First-principles data

crystal & case & functional & remark & result \\
\hline
amorphous Hf0.5In0.5O1.5N0.17 on a 4H-SiC substrate & - & dielectric-dependent PBE0 & a learned potential made the glass & calculated forbidden gap width of the dielectric 3.605 eV \\
film of cubic HfC(100) on cubic BeS(100) & - & r²SCAN+rVV10 & - & shortest interfacial contact distance 1.76 angstrom; interfacial dipole shift -1.18 eV \\
LaB6 on N-terminated diamond(001) & - & r²SCAN & - & interfacial energy 2.46 J m⁻² \\
Zn(0001)/MgSiN2(100) stack & - & r²SCAN+rVV10 & this method failed its lab check & separation work 1.40 J m⁻²; equilibrium contact angle 0 degrees \\
junction between Al0.5625Ga0.4375Sb and AlSb on GaSb(001) & - & HSE06 + spin-orbit coupling & - & conduction band offset E_c(AlSb) − E_c(Al0.5625Ga0.4375Sb) 0.023 eV; valence band offset E_v(Al0.5625Ga0.4375Sb) − E_v(AlSb) 0.201 eV; calculated band gap E_g of Al0.5625Ga0.4375Sb 1.232 eV; calculated band gap E_g of AlSb 1.456 eV \\
substitutional Se on Ge or Si sites at the Si0.5Ge0.5/Ge(001) interface & 1.55 x 10^14 cm^-2 & r²SCAN & the alloy is an ordered stand-in & segregation energy relative to bulk germanium -0.19 eV; energy to transfer the dopant from the Si0.5Ge0.5 interior to the interface 0.04 eV; impurity energy in bulk Si0.5Ge0.5 relative to bulk germanium -0.23 eV \\
film of orthorhombic ZrGe2(001) on TiSi2-type RuAl2(111) & - & r²SCAN+rVV10 & - & shortest interfacial contact distance 2.38 angstrom; interfacial dipole shift 0.00 eV \\
film of hexagonal BaAgSb(10-10) on trigonal BiPO4(10-10) & - & r²SCAN+rVV10 & - & shortest interfacial contact distance 2.47 angstrom \\
Gd3Si5 on Ge(001) & - & r²SCAN with HSE06 band edges & 4f levels left out & Schottky barrier Φ_n 0.19 eV; Schottky barrier Φ_p 0.46 eV \\
chalcopyrite CuInTe2(110)/cubic BP(110) junction & - & r²SCAN+rVV10 with HSE06 band edges & - & valence band offset E_v(CuInTe2) − E_v(BP) 0.32 eV; conduction band offset E_c(CuInTe2) − E_c(BP) -0.79 eV \\
P21/m Nb2Se3(10-1) on P4mm BaTiO3(110) & - & r²SCAN+rVV10 with HSE06 band edges & this method failed a lab check: a barrier's change between two metals on one substrate & Schottky barrier Φ_n 0.56 eV; Schottky barrier Φ_p 2.72 eV \\
film of cubic ScPdSb(110) on orthorhombic Sb2S3(100) & - & r²SCAN+rVV10 & - & ideal work of separation (W_sep) 1.01 J m⁻²; shortest interfacial contact distance 2.44 angstrom; interfacial dipole shift -0.48 eV \\
amorphous Nd0.6Ti0.4O1.7 on a GaN substrate & - & r²SCAN with hybrid band edges & a learned potential made the glass; this method failed a lab check: barrier for electrons; 4f levels left out & conduction band offset E_c(Nd0.6Ti0.4O1.7) − E_c(GaN) 1.408 eV \\
Hf(0001) on Sr-ended SrHfO3(101) (orthorhombic perovskite structure) & - & r²SCAN+rVV10 & this method failed a lab check: a work of adhesion's change between two substrates & separation work 1.39 J m⁻²; adhesion work (no more than twice the surface energy of the metal) 1.39 J m⁻²; equilibrium contact angle 111 degrees \\
junction between GaAs and Si0.09375Ge0.90625 on GaAs(110) & - & HSE06 + spin-orbit coupling & this method failed a lab check: barrier for electrons & conduction band offset E_c(Si0.09375Ge0.90625) − E_c(GaAs) -0.026 eV \\
film of tetragonal ZnGeAs2(110) on tetragonal AlInP2(112) [zincblende (110)], coincidence cell 2 & - & r²SCAN+rVV10 & - & ideal work of adhesion 1.78 J m⁻²; shortest interfacial contact distance 2.33 angstrom; potential step due to the interface dipole 0.14 eV \\
film of cubic LaAlO3(110) on cubic ZrN(100) & - & r²SCAN+rVV10 & carriers leaked into the film; this method missed its lab check & static dielectric constant ε_⊥ of the film perpendicular to its plane 29.7 \\
F-43m ScPdSb(110) on P42/mnm MgF2(110) & - & r²SCAN+rVV10 & - & ideal work of separation (W_sep) 1.27 J m⁻²; shortest interfacial contact distance 2.05 angstrom; interfacial dipole shift -0.08 eV \\
tetragonal Ga2Te5(101)/rhombohedral CaCN2(11-20) junction & - & r²SCAN+rVV10 with HSE06 band edges & - & valence band offset E_v(Ga2Te5) − E_v(CaCN2) 1.01 eV; conduction band offset E_c(Ga2Te5) − E_c(CaCN2) -2.35 eV \\
film of hcp Tl(10-10) on hexagonal InN(10-10) & - & r²SCAN+rVV10 & - & shortest interfacial contact distance 2.34 angstrom; interfacial dipole shift -1.08 eV \\
crystalline HfAlN2–amorphous ZrO2 interface, interfacial oxygen 2 nm⁻² & - & r²SCAN with HSE06 band edges & a learned potential made the glass; doubtful & Schottky barrier Φ_p 4.405 eV \\
film of rutile IrO2(110) on tetragonal InGaSb2(001) [zincblende (100)] & - & r²SCAN+rVV10 & this method failed a lab check: work of separation & ideal work of separation (W_sep) 1.95 J m⁻² \\
junction between ZnSe0.875Te0.125 and ZnS0.75Te0.25 on GaAs(001) & - & HSE06 + spin-orbit coupling & - & conduction band offset E_c(ZnS0.75Te0.25) − E_c(ZnSe0.875Te0.125) 0.099 eV; valence band offset E_v(ZnSe0.875Te0.125) − E_v(ZnS0.75Te0.25) 0.042 eV; calculated band gap E_g of ZnSe0.875Te0.125 2.072 eV; calculated band gap E_g of ZnS0.75Te0.25 2.212 eV \\
S substituting for Si at the C54-TiSi2(010)/Si(001) interface & 0.67 x 10^14 cm^-2 & r²SCAN & an idealized interface; this method failed its lab check & n-SBH shift relative to the undoped interface -0.01 eV \\